DFT results

With PET-MAD corrected by r2SCAN, by classical dynamics, we obtain for BaCu5S4 (Cm) (element: Cu, temperature: 600, vacancies: 0) an activation energy of Cu's diffusion in the perfect crystal, in dynamics under a potential corrected by DFT of 0.28 eV.